First-principles data

DFT-r2SCAN gives Y₄Ir₃Ge in No. 38 a V/N of 22.0 Å³ per atom. DFT-r2SCAN gives the (100) surface of ReNi7 in Fm-3m a γ_surf of 2.61 J/m^2. at 0 K, r²SCAN predicts that Ag2MgGeS4 in Pc has a largest linear electro-optic coefficient at constant strain of 3.01 pm/V, a maximum n³r (clamped) of 41.0 pm/V and a clamped (n³r/ε)_max with ε along the field of 5.06 pm/V. DFT-r2SCAN predicts that BeInAlTe₄ in No. 82 has a calculated density of 5.08 g/cm3, an energy above the convex hull of competing phases of -1 meV per atom and a cohesive energy of 3.19 eV atom⁻¹. DFT-r2SCAN gives Ba2Sn3O8 in C2/m a shear modulus of elasticity of 37 GPa and a Young's modulus (Y) of 100 GPa. DFT-r2SCAN predicts that Rh₃SnB in No. 221 has a V/N of 13.9 Å³ per atom. DFT-r2SCAN predicts that MgZrBi in No. 129 has a width of the spectral range with hyperbolic behavior of 0.34 eV, a chroma C* of 4, a CIE 1976 lightness (L*) of 75.2, an a* (+ red, − green) of 1, a colour coordinate b* of -3 and a minimum plasma energy over polarizations of 0.67 eV. r²SCAN+rVV10 predicts that antifluorite Li₂S in No. 225 has a total magnetic moment per atom of 0.00 Bohr magnetons per atom.